ZnMgPN$_{3}$ (Cm, #8), periodic 2/2 multilayer
functional: HSE06 hybrid DFT
mean distance from Zn to its 4 nearest neighbours: 2.067 Å
mean distance from Mg to its 4 nearest neighbours: 2.065 Å